Computed values

| Compound | Symmetry | Case | Functional | Remark | Result |
|---|---|---|---|---|---|
| Fe1−xPtx (x = 0.508) | Fm-3m, #225 | randomly mixed alloy | r2SCAN | - | mixing enthalpy -276.1 meV/atom; regular-solution interaction parameter -1.105 eV per shared site; net spin magnetic moment per atom 1.71 Bohr magnetons per atom; crystal density 14.99 g/cc; (V − V_Vegard)/V_Vegard 2.5 % |
| BaMgO2 | Cmcm, #63 | vacancy on the Ba sublattice, under the most favorable growth conditions for the defect | r²SCAN with HSE06 band edges | further charges may be stable | formation energy with the Fermi level at midgap 0.80 eV |
| Cu4Mo5O17(001) slab | P-1, #2 | terminated by Cu over O, a half layer of O and O, from the bulk band edges | HSE06 | - | EA 4.80 eV |
| Ca2Sr2IrO6 | R-3c, #167 | randomly mixed alloy | r2SCAN | - | mixing enthalpy 17.0 meV/atom; regular-solution interaction parameter 0.187 eV per shared site; net spin magnetic moment per atom 0.09 Bohr magnetons per atom; crystal density 5.95 g/cc; (V − V_Vegard)/V_Vegard 0.4 % |
| Ba3TiS5 | I4/mcm, #140 | - | r²SCAN+rVV10 | - | dNN(Ti–S) 2.24 Å; dNN(Ba–S) 3.09 Å |
| orthorhombic silver sulfate | Fddd, #70 | Li incorporated on the Ag sublattice, under the most favorable growth conditions for the defect | r²SCAN with HSE06 band edges | - | defect formation energy at the valence band maximum (q = 0) 0.35 eV |
| Sr6RhAu | C2/m, #12 | - | r²SCAN+rVV10 | - | interlayer spacing in the crystal 6.43 Å; shortest interlayer contact distance d_min 4.36 Å |
| YHg2(10-10) slab | P6/mmm, #191 | terminated by Hg over Y | r2SCAN | - | Δz of surface Hg (positive away from the slab center) 0.90 Å |